Calculated properties

VWGe4 (space group C2/m) | vdW-DF2 | density of states N(E) averaged over approximately E_F ± 0.2 eV 0.485 states/eV per atom
PdAu2Sn4 (space group #166), at the lattice parameters of PdCu2Sn4 | DFT (r2SCAN) | density of states N(E) averaged over approximately E_F ± 0.2 eV 0.358 states/eV per atom
Ta2SnSe4 (space group #44) | MS2 | density of states N(E) averaged over approximately E_F ± 0.2 eV 0.379 states/eV per atom
CaAu2Sn7 (space group #139), under uniaxial strain of +2.25% in the [001] direction | DFT (PBEsol) | density of states N(E) averaged over approximately E_F ± 0.2 eV 0.469 states/eV per atom | uniaxial stress (tension positive) 0.413 GPa
Fe5Pt3 (space group I4/mmm), on the lattice of Fe5Co3 | DFT (r2SCAN) | density of states N(E) averaged over approximately E_F ± 0.2 eV 0.948 states/eV per atom | DOS spin polarization near E_F -75.66 % | elastic modulus C11 551.4 GPa | elastic modulus C12 229.8 GPa | elastic modulus C13 477.1 GPa | elastic modulus C33 326.7 GPa
W2Co2NiRh (space group #5) | r2SCAN+SOC | density of states N(E) averaged over approximately E_F ± 0.2 eV 0.960 states/eV per atom
Ba4Ni (space group Fdd2), +2% biaxial strain in the (001) plane | GAM | density of states N(E) averaged over approximately E_F ± 0.2 eV 0.947 states/eV per atom | strain energy E_s 2.638 meV per atom | avg. in-plane stress (+ = tension) 0.477 GPa
Mo3Pd2 (space group #139) | DFT-LDA | density of states N(E) averaged over approximately E_F ± 0.2 eV 0.930 states/eV per atom
TiAg2Al (space group #123) | DFT (PBEsol) | density of states N(E) averaged over approximately E_F ± 0.2 eV 0.625 states/eV per atom | ⟨v_F⟩ 5.051 10⁵ m/s | largest local spin magnetic moment μ_spin 0.739 μB
MnB4 (manganese tetraboride) (space group #58), under uniaxial strain of +1.5% in the [100] direction | DFT (r2SCAN) | density of states N(E) averaged over approximately E_F ± 0.2 eV 0.118 states/eV per atom | DOS spin polarization near E_F -19.61 % | largest local spin magnetic moment μ_spin 0.706 μB | strain energy E_s 2.517 meV per atom | uniaxial stress (tension positive) 7.606 GPa
Ni5Cu2Sn (space group I4/mmm) | DFT (PBEsol) | density of states N(E) averaged over approximately E_F ± 0.2 eV 0.953 states/eV per atom | Voigt–Reuss–Hill shear modulus 73.78 GPa | VRH Young's modulus 196.5 GPa | elastic modulus C11 273.9 GPa | elastic modulus C12 132.3 GPa | elastic modulus C13 177.7 GPa
Nb4Al3 (space group #139), +3% isotropic strain within the (001) plane | mTASK | density of states N(E) averaged over approximately E_F ± 0.2 eV 0.797 states/eV per atom
Ta3Pd2 (space group #139), -3% isotropic strain within the (100) plane | DFT (r2SCAN) | density of states N(E) averaged over approximately E_F ± 0.2 eV 0.701 states/eV per atom | strain energy E_s 16.22 meV per atom | avg. in-plane stress (+ = tension) -5.236 GPa
RhIn3 (space group #63), at 4 GPa | DFT-LDA | density of states N(E) averaged over approximately E_F ± 0.2 eV 0.341 states/eV per atom
NaZnSb (space group P4/nmm), +1.5% biaxial strain in the (001) plane | rSCAN | density of states N(E) averaged over approximately E_F ± 0.2 eV 0.099 states/eV per atom
Au2CuIn (space group #139) | DFT (r2SCAN) | density of states N(E) averaged over approximately E_F ± 0.2 eV 0.267 states/eV per atom | ⟨v_F⟩ 13.77 10⁵ m/s | ΔE (vs. Pmmn phase) 15.76 meV per atom
TiTaSnS6 (space group #8), at the lattice parameters of HfTaSnS6 | rVV10 | density of states N(E) averaged over approximately E_F ± 0.2 eV 0.323 states/eV per atom
beta-tin, +6.75% shear, axes [110] and [001] | DFT (PBEsol) | density of states N(E) averaged over approximately E_F ± 0.2 eV 0.480 states/eV per atom | ⟨v_F⟩ 12.53 10⁵ m/s | strain energy E_s 8.022 meV per atom | shear stress τ 1.422 GPa
CaFe2Si2 (space group #139) | hybrid DFT (HSE06) | density of states N(E) averaged over approximately E_F ± 0.2 eV 0.372 states/eV per atom | DOS spin polarization near E_F -32.94 % | largest local spin magnetic moment μ_spin 1.491 μB
Co2SSe2 (space group #166), at the lattice parameters of Mn2SSe2 | rev-vdW-DF2 | density of states N(E) averaged over approximately E_F ± 0.2 eV 0.656 states/eV per atom
Nb2MoSe4Te2 (space group #156) | rev-vdW-DF2 | density of states N(E) averaged over approximately E_F ± 0.2 eV 0.823 states/eV per atom
Mo5W4 (space group P-3m1) | SCAN | density of states N(E) averaged over approximately E_F ± 0.2 eV 0.499 states/eV per atom
CoNiAgCu (space group #25), under uniaxial strain of +1% in the [001] direction | DFT (PBEsol) | density of states N(E) averaged over approximately E_F ± 0.2 eV 1.142 states/eV per atom | ⟨v_F⟩ 2.402 10⁵ m/s | DOS spin polarization near E_F -65.27 % | largest local spin magnetic moment μ_spin 1.656 μB | orbital part of the moment on the most strongly magnetic element 0.119 μB | strain energy E_s 0.557 meV per atom
MgY2 (space group I4/mmm) | mBEEF | density of states N(E) averaged over approximately E_F ± 0.2 eV 0.941 states/eV per atom | ⟨v_F⟩ 2.373 10⁵ m/s
SnPtTe4 (space group C2/m) | hybrid DFT (HSE06) | density of states N(E) averaged over approximately E_F ± 0.2 eV 0.083 states/eV per atom
Sn7Si2C (space group #160) | MS2 | density of states N(E) averaged over approximately E_F ± 0.2 eV 0.238 states/eV per atom
Mg4LaAl3 (space group P4/mmm), -1% biaxial strain in the (100) plane | hybrid DFT (HSE06) | density of states N(E) averaged over approximately E_F ± 0.2 eV 0.323 states/eV per atom | strain energy E_s 1.125 meV per atom | avg. in-plane stress (+ = tension) -0.813 GPa
NbCo3B2 (space group P6/mmm) | TASK | density of states N(E) averaged over approximately E_F ± 0.2 eV 0.465 states/eV per atom
NbSe (space group P-6m2) | optB86b-vdW | density of states N(E) averaged over approximately E_F ± 0.2 eV 0.701 states/eV per atom | ⟨v_F⟩ 4.902 10⁵ m/s
Sc5Fe4Pd (space group #123) | DFT (r2SCAN) | density of states N(E) averaged over approximately E_F ± 0.2 eV 0.684 states/eV per atom | DOS spin polarization near E_F -17.16 % | largest local spin magnetic moment μ_spin 2.531 μB
Si2BGe (space group C2/m) | DFT (PBEsol) (remark: doubtful: a label or description may not fit the structure that was computed) | density of states N(E) averaged over approximately E_F ± 0.2 eV 0.442 states/eV per atom
CuNiO2 (space group #98) | DFT-LDA | density of states N(E) averaged over approximately E_F ± 0.2 eV 0.677 states/eV per atom